Crystal  Theory  Remark  E_sheet + E_free atom − E_sheet+atom at the most stable site [eV]  ΔETS for atom permeation, referenced to the gas-phase atom [eV]  Energy relative to an adatom on the pristine sheet at its deepest site [eV]  Energy difference between the penetration transition state and an adatom on the pristine sheet, positive if the transition state is higher [eV]
single Zn atom on freestanding monolayer 1H-WS2 with an O_S substitutional defect in the upper face  HSE06+rVV10 on r²SCAN+rVV10 geometries  the same calculation in r2SCAN+rVV10 missed its lab check  0.30  5.87  -0.11  6.06